DFT results

PET-MAD-S 1.6 (machine-learned potential) gives AlAg$_{2}$SbSe$_{4}$ (space group Cmme, orthorhombic) (remark: without LO-TO splitting) a highest phonon wavenumber at q = 0 (without LO–TO splitting) of 345 cm^-1.
r2SCAN predicts that PdCs$_{2}$S$_{2}$ (space group Cmc2$_{1}$, orthorhombic) (under biaxial strain of -3.6% in the (100) plane) has a cell volume per atom of 29 Å3/atom.
PBEsol gives Li3NbS2Se2 (space group Cmm2) (+1.6% biaxial strain in the (100) plane, other dimensions held) (remark: doubtful) an orientationally averaged effective hole mass (harmonic average) of 1.827 m₀.
HSE12s gives Fe3CoPtNi7 (space group Pmmm) a computed bandgap of 0.0 eV.
PBEsol predicts that RuMnTa$_{4}$ (space group Pmmn, orthorhombic) has an E$_{form}$ of -0.2 eV per atom.
PET-OMAD-S (machine-learned potential) predicts that AlCaGe (space group P$\bar{6}$m2, hexagonal) (at the lattice parameters of BaAlGe) has a min. optical phonon freq. at Γ (imag. as negative) of -76.72 cm^-1.
r2SCAN predicts that AgBGeO$_{4}$ (space group I$\bar{4}$, tetragonal) has a computed direct band gap of 2.619 eV.
PET-OMat-S (machine-learned potential) gives Y3Fe2Co6Ni (space group R-3m) an elastic stiffness coefficient c$_{44}$ of 38.37 GPa, a ν$_{H}$ of 0.343, a speed of sound (longitudinal, polycrystalline) of 4.609 km/s, a S-wave velocity of the polycrystalline material of 2.255 km/s and a Debye temperature (elastic) of 308.8 K.
r2SCAN predicts that CuKRb$_{2}$Cs$_{2}$Sb$_{2}$ (space group R$\bar{3}$m, rhombohedral) has a computed bandgap of 1.2 eV.
LDA gives VZrHfS$_{6}$ (space group Cm, monoclinic) (ferromagnetic) a N(E) within ~0.4 eV of E$_{F}$ of 0.464 states/eV per atom, a spin polarization ratio near the Fermi energy of 69.07 % and a maximum local spin moment of 0.972 μ_B.
r2SCAN+rVV10 predicts that LiPt$_{4}$Sc$_{5}$ (space group P4/mmm, tetragonal) has a N(E) within ~0.2 eV of E$_{F}$ of 0.607 states/eV per atom.
HSE06+D3 gives C$_{10}$H$_{12}$P$_{2}$O$_{4}$ (space group P$\bar{1}$, triclinic) a computed direct band gap of 4.883 eV.
LDA gives AlCo$_{2}$Mo (space group Fm$\bar{3}$m, cubic) (90° spiral magnetic order) (remark: doubtful) a ΔE with respect to the parallel-spin start of 22.15 meV per Co atom.
r2SCAN predicts that Ca3Ni7SiGe (space group R-3m) (R-3m order with 100% unlike pairs) has an E$_{form}$ of -0.3 eV per atom.
r2SCAN predicts that Zn$_{2}$La$_{2}$SiGe (space group P$\bar{6}$m2, hexagonal) has an E$_{form}$ of -0.8 eV per atom.
PBEsol predicts that 2H-AlAgO$_{2}$ (remark: doubtful: two programs disagree under PBEsol) has an orientationally averaged effective hole mass (harmonic average) of 3.553 m₀.
r2SCAN predicts that Fe6Ga2N (space group Fm-3m) has an E$_{form}$ of 0.0 eV per atom.
SCAN gives SnAl$_{5}$Pd$_{3}$Ru$_{3}$ (space group Cmm2, orthorhombic) a computed bandgap of 0.0 eV.
LDA gives MgMnSe2 (space group P-4m2) (+1% biaxial strain in the (001) plane) an orientationally averaged effective hole mass (harmonic average) of 0.333 m₀, a maximum local spin moment of 4.141 μ_B, a MCA energy (positive for easy-axis anisotropy) of 0.034 meV atom⁻¹, a MAE density (easy axis if positive) of 0.212 MJ/m³ and an orbital magnetic moment μ$_{L}$ of the most magnetic species of 0.018 μ_B.
DD-RSH-CAM gives RuGdNaH$_{6}$ (space group F$\bar{4}$3m, cubic) a magnetic moment per atom of 0.8 μB/atom.
HSE06 gives Sn3Cu2AgS8 (space group R-3m) an E$_{form}$ of -0.3 eV per atom.
HSE06+D3 gives Ta$_{2}$Se$_{5}$ (space group Pmmn, orthorhombic) (under biaxial strain of -3% in the (001) plane) an a-axis lattice constant of 4.587 Å, a lattice parameter b of 14.68 Å, a lattice parameter c of 6.660 Å, a calculated density of 5.603 g/cm^3, a mean nearest-neighbor separation of 2.368 Å and a distance from tantalum to the closest atom in its first coordination shell of 2.248 Å.
PBEsol predicts that MnTiVTe4 (space group Cm) (remark: not the ground state) has an E$_{form}$ of -0.4 eV per atom.
HSE06 gives SbAs$_{3}$Te$_{6}$ (space group P2$_{1}$/m, monoclinic) a computed direct band gap of 0.837 eV.
DSH predicts that C$_{2}$HgN$_{2}$ (space group I$\bar{4}$2d, tetragonal) (+1.5% shear, axes [110] and [001]) has a computed bandgap of 8.6 eV.
HISS gives Ga$_{4}$Mn$_{2}$Sc (space group I4/mmm, tetragonal) a magnetic moment per atom of 1.1 μB/atom.
PBEsol predicts that AlSc$_{2}$Si$_{2}$ (space group Immm, orthorhombic) has a Debye temperature (elastic) of 587.1 K.
vdW-DF-cx gives Hg$_{2}$SnSTe$_{2}$ (space group P3m1, trigonal) a cell volume per atom of 32 Å3/atom.
MS2 predicts that NaCl-type CdSe (under uniaxial strain of +1.5% in the [001] direction) has a N(E) within ~0.2 eV of E$_{F}$ of 0.212 states/eV per atom, an average Fermi velocity of 3.419 10⁵ m/s, a ΔE vs. the undeformed cell of 1.360 meV atom⁻¹ and a uniaxial tensile stress (negative in compression) of 1.276 GPa.
MACE-MPA-0 (machine-learned potential) predicts that Sn$_{2}$Mg$_{2}$PAs$_{3}$ (space group Amm2, orthorhombic) has a bulk elastic modulus of 46 GPa.
M08-SO predicts that C$_{16}$H$_{11}$N$_{3}$ (space group P$\bar{1}$, triclinic) has a computed bandgap of 4.8 eV.
SCAN gives MnCsBr$_{3}$ (space group Pm$\bar{3}$m, cubic) (remark: doubtful: it includes the strain energy of another functional's geometry) an E$_{form}$ of -1.7 eV per atom.